{"formula": "CHF3 over a complete fcc-hollow H adlayer on Ru(0001)", "case": "coverage 0.99 per nm², intact", "xc": "rev-vdW-DF2", "remark": "not checked against measurements", "adsorption energy (negative if bound) [eV]": -0.17}
{"formula": "HBr on an initially clean TiO2(101) surface, anatase polymorph", "case": "coverage 0.86 per nm², intact", "xc": "RPBE-D3//r2SCAN+rVV10", "remark": "not checked against measurements; at best metastable, as a reacted form is lower in r2SCAN+rVV10", "adsorption energy (negative if bound) [eV]": -0.32}
{"formula": "SiH2F2 on Si-terminated C54-TiSi2(111)", "xc": "optB88-vdW//rev-vdW-DF2", "remark": "the same calculation in rev-vdW-DF2 missed its lab check; some starts fell apart, so it may be short-lived", "adsorption energy E_ads (negative = bound) [eV]": -0.33, "E_form (ref. HF(g), SiH4(g), H2(g)) [eV]": -2.92}
{"formula": "adsorbed CH4 on fluorinated monoclinic-phase HfO2(001) with a bridging F density of 7.6 nm⁻²", "case": "coverage 0.95 per nm², intact", "xc": "rev-vdW-DF2//r2SCAN+rVV10", "remark": "not checked against measurements; one of several forms of this termination; the surface is metastable, as it has a lower form", "adsorption energy (negative if bound) [eV]": -0.19}
{"formula": "cyclo[CH2CH2CH2CHCH] adsorbed on Si-terminated NiSi2(111)", "xc": "RPBE//rev-vdW-DF2", "remark": "the same calculation in rev-vdW-DF2 missed its lab check", "adsorption energy E_ads (negative = bound) [eV]": -0.28, "formation energy (reference species: CH4(g), H2(g)) [eV]": 5.09}
{"formula": "HexSH adsorbed on Si(100)-(2×1), with one OH and one H on each dimer, and every OH on the same side of the row", "case": "coverage 0.85 per nm², intact", "xc": "HSE06-D3//r2SCAN+rVV10", "remark": "not checked against measurements", "adsorption energy (negative if bound) [eV]": -0.83}
{"formula": "WF6 adsorbate on non-crystalline SiO2 with an areal density of 4.1 OH groups per nm²", "case": "coverage 0.69 per nm², intact", "xc": "HSE06-D3//r2SCAN+rVV10", "remark": "the same calculation in r2SCAN+rVV10 missed its lab check; one small patch, and a learned potential made the glass; the surface is metastable, as it has a lower form; at best metastable, as a reacted form is lower in r2SCAN+rVV10", "adsorption energy (negative if bound) [eV]": -0.64}
{"formula": "SiF4 on unpassivated, bare W(110)", "case": "coverage 0.88 per nm², intact", "xc": "r2SCAN+rVV10", "remark": "this method missed its lab check; partly dissociated, with a bond stretched by over 18%; at best metastable, as a reacted form is lower in r2SCAN+rVV10", "adsorption energy (negative if bound) [eV]": -0.92}
{"formula": "HCN adsorbed on CN-precovered Rh(111) with 2.0 CN per nm²", "case": "1.01 nm² cell", "xc": "rev-vdW-DF2", "remark": "this method missed its lab check on clean surfaces", "adsorption energy E_ads (negative = bound) [eV]": -1.47, "ΔE_ads relative to the clean surface (positive = weaker adsorption) [eV]": 0.07}
{"formula": "SiF4 adsorbed on fluorinated β-Ga2O3(010) with 2.9 terminal and 8.7 bridging F per nm²", "case": "coverage 0.73 per nm², intact", "xc": "RPBE-D3//r2SCAN+rVV10", "remark": "not checked against measurements; the surface is metastable, as it has a lower form", "adsorption energy (negative if bound) [eV]": -0.26}
{"formula": "Ni(PF3)4 on the Al/Ni-terminated NiAl(110) surface at an initial Ni adatom coverage of 21.9 nm⁻²", "case": "1.64 nm² cell", "xc": "optB88-vdW//rev-vdW-DF2", "remark": "the same calculation in rev-vdW-DF2 missed its lab check on clean surfaces; the program warned about an electronic state", "adsorption energy E_ads (negative = bound) [eV]": -0.75, "ΔE_ads relative to the clean surface (positive = weaker adsorption) [eV]": -0.11}
{"formula": "SiCl3OH(ads) on the mixed Mo–Si termination of tetragonal MoSi2(110)", "xc": "rev-vdW-DF2", "remark": "this method missed its lab check", "adsorption energy E_ads (negative = bound) [eV]": -1.74, "ΔEf [H2O(g)/SiH4(g)/HCl(g)/H2(g) reference] [eV]": -5.02}